Calculated properties

Formula  Case  Functional  Remark  BE(Zn 2p3/2) relative to E_vac of the surface prior to adsorption (single-line experimental calibration) [eV]
hydroxylated wurtzite ZnO(0001) (5.6 bridging OH/nm²)  surface Zn atom (bonded to 3 O, and to O of the adsorbate; 1.2 Å below the adsorbate-free surface's top heavy atom) beside the adsorbed product of the step O-Sn(NMe2)3* + H2O → O-Sn(NMe2)2(OH)* + HNMe2 (earlier: Sn(NMe2)4 binds at O-H and loses NMe2 as HNMe2), coverage 0.92 × 10¹⁴ cm⁻²  HSE06 ΔSCF on r2SCAN+rVV10 geometries  its lab check passed, but had no case like this; the slab has an unscreened polarization field; the slab's own field lowers the top's lines by roughly 0.2 eV against the substrate's; its calibration, in a metal, may not carry over; the product may have lower forms  1024.17